{"formula": "lanthanum iron oxide", "sg": "R3̄c", "expt.": "LaFeO3 (perovskite, Pnma): density 6.631 g/cm³ (from unit-cell volume)", "xc": "DFT (PBEsol)", "mass per unit volume [g/cm^3]": 7.23, "N(EF) [per eV per atom]": 0.51}
{"formula": "calcium difluoride", "sg": "P6₃/mmc", "expt.": "CaF2 (fluorite, Fm-3m): smallest direct gap 11.7 eV (single crystal, Γ15-Γ1 interband transition, above exciton peak, reflection spectra), density 3.2 g/cm³", "xc": "HSE06 hybrid DFT", "theoretical smallest direct gap [eV]": 8.19, "mass per unit volume [g/cm^3]": 3.46, "decomposition energy ΔEd (compound minus competing phases) [meV atom⁻¹]": 214}
{"formula": "Mo2O3", "sg": "R-3c", "case": "double counting: following, kelvin: 600", "xc": "PBEsol+DMFT at 600 K, paramagnetic", "DMFT gap in the paramagnetic phase [eV]": 0.0, "largest long-time local moment (z component, paramagnetic DMFT) [μ_B]": 1.9, "maximum DMFT instantaneous local moment √⟨m_z²⟩ [μ_B]": 2.34}
{"formula": "MgZn₂As₂", "sg": "P3̄m1", "xc": "r2SCAN meta-GGA", "theoretical energy gap [eV]": 0.49}
{"formula": "AgHgSBr", "sg": "Pmma", "xc": "HSE06 hybrid DFT", "theoretical smallest direct gap [eV]": 2.74}
{"formula": "Gd₂LuRhS₆", "sg": "P2₁/c", "xc": "r2SCAN meta-GGA", "remark": "the magnetic order is undecided", "net magnetization [μB/atom]": 0.00}
{"formula": "VReO6", "sg": "P21", "xc": "r2SCAN+rVV10", "bulk modulus B [GPa]": 50}
{"formula": "Rb2NaCuF6", "sg": "Fm-3m", "xc": "r2SCAN meta-GGA", "formation energy from the elements [eV per atom]": -2.60}
{"formula": "PbBiInTe4", "sg": "P3m1", "xc": "r2SCAN+rVV10", "theoretical energy gap [eV]": 0.93}
{"formula": "Sc2V5O8", "sg": "P2", "xc": "r2SCAN+U", "atomic volume [Å³/atom]": 10.8}
{"formula": "Ga₂SiBr₆", "sg": "P1̄", "xc": "r2SCAN+D4", "net magnetization [μB/atom]": 0.00}
{"formula": "Gd₃CrS₆", "sg": "C2/m", "xc": "DFT (PBE)", "atomic volume [Å³/atom]": 21.5}
{"formula": "KLuHgF₆", "sg": "P6̄", "xc": "HSE06 hybrid DFT", "theoretical smallest direct gap [eV]": 5.47}
{"formula": "LiLaS₂", "sg": "P3m1", "xc": "r2SCAN+rVV10", "net magnetization [μB/atom]": 0.00}
{"formula": "YHfN₂F", "sg": "Pna2₁", "xc": "r2SCAN meta-GGA", "formation energy from the elements [eV per atom]": -2.48}
{"formula": "La₃NbO₇", "sg": "Cmcm", "xc": "r2SCAN meta-GGA", "net magnetization [μB/atom]": 0.00}
{"formula": "RbKPdI₆", "sg": "I4̄", "xc": "HSEsol", "theoretical smallest direct gap [eV]": 1.08, "mass per unit volume [g/cm^3]": 4.93, "decomposition energy ΔEd (compound minus competing phases) [meV atom⁻¹]": 24}
{"formula": "SrNiRuO6", "sg": "P312", "xc": "r2SCAN+U", "mass per unit volume [g/cm^3]": 4.90, "decomposition energy ΔEd (compound minus competing phases) [meV atom⁻¹]": 72}
{"formula": "InTaS₂", "sg": "P6₃/mmc", "xc": "r2SCAN+rVV10", "formation energy from the elements [eV per atom]": -0.98}
{"formula": "Cs₂BaSrBi₂", "sg": "P4/nmm", "xc": "HSE06 hybrid DFT", "theoretical energy gap [eV]": 1.14}
{"formula": "Sr₂MnWO₆", "sg": "P2₁/c", "xc": "DFT (PBEsol)", "theoretical energy gap [eV]": 0.59}
{"formula": "RbNa2VO4", "sg": "Pmn21", "xc": "HSE06 hybrid DFT", "theoretical smallest direct gap [eV]": 5.75}
{"formula": "Ca₆GaBi₂", "sg": "P6̄2m", "xc": "r2SCAN+rVV10", "formation energy from the elements [eV per atom]": -0.74}
{"formula": "Sc₃Zr", "sg": "Pm3̄m", "xc": "DFT (PBE)", "mass per unit volume [g/cm^3]": 3.93, "decomposition energy ΔEd (compound minus competing phases) [meV atom⁻¹]": 51, "E_coh [eV per atom]": 4.60, "N(EF) [per eV per atom]": 1.61}